* TaMnIrAl (space group F-43m): r2SCAN meta-GGA distance between the nearest manganese and aluminum atoms 2.63 Å, distance between the nearest tantalum and iridium atoms 2.63 Å, distance between the nearest tantalum and manganese atoms 2.63 Å
* PdSbO4 (space group I41md): r2SCAN meta-GGA distance between the nearest antimony and oxygen atoms 1.98 Å, distance between the nearest palladium and oxygen atoms 2.03 Å
* K2PtIn2O6 (space group C2/m): r2SCAN meta-GGA distance between the nearest platinum and oxygen atoms 2.04 Å, distance between the nearest indium and oxygen atoms 2.19 Å, distance between the nearest potassium and oxygen atoms 2.69 Å
* Nb3Mn8Ga (space group R3m): r2SCAN meta-GGA Mn–Mn nearest-neighbor distance 2.43 Å, distance between the nearest niobium and manganese atoms 2.84 Å, distance between the nearest manganese and gallium atoms 2.87 Å